Simulation summary

TiNbCu (P4/nmm) was studied in r2SCAN, from the optical spectrum, where its Drude plasma frequency equals 5.18 eV.
Bi$_4$InSe$_7$ (P-3m1) was studied in r2SCAN+rVV10, from the optical spectrum, where its Drude plasma frequency equals 1.57 eV.
Within r2SCAN, from the optical spectrum, ScCo$_2$Sn (Fm-3m) is found to have a Drude plasma frequency of 3.77 eV.
Within r2SCAN+rVV10, from the optical spectrum, Li3IrIn4 (I4/mmm) is found to have a Drude plasma frequency of 5.02 eV.
Mg$_5$Pd$_2$ (P6$_3$/mmc) was studied in r2SCAN, from the optical spectrum, where its Drude plasma frequency equals 4.96 eV.
Fe$_{14}$CoGa (Cmmm) (wavelength: 633, thickness: 10) was studied in r2SCAN, from the optical spectrum, where its Drude plasma frequency equals 4.96 eV.
Within r2SCAN, from the optical spectrum, Y$_2$AuSi$_3$ (Fddd) is found to have a Drude plasma frequency of 3.00 eV.
Na$_2$PdP (Cmcm) (wavelength: 633, thickness: 10) was studied in PBEsol, from the optical spectrum, where its Drude plasma frequency equals 2.88 eV.
Within r2SCAN, from the optical spectrum, Cu5Ge (P-62m) is found to have a Drude plasma frequency of 7.26 eV.
Ca2ScMn6Si6 (I4/mmm) was studied in r2SCAN, from the optical spectrum, where its Drude plasma frequency equals 1.75 eV.
Within r2SCAN, from the optical spectrum, D023-ZrGa$_3$ (wavelength: 1550, thickness: 10) is found to have a Drude plasma frequency of 5.06 eV.
Within r2SCAN+rVV10, from the optical spectrum, TaVC (P3m1) is found to have a Drude plasma frequency of 2.96 eV.
ScHfTi$_2$Sb$_2$ (I4mm) was studied in r2SCAN, from the optical spectrum, where its Drude plasma frequency equals 1.74 eV.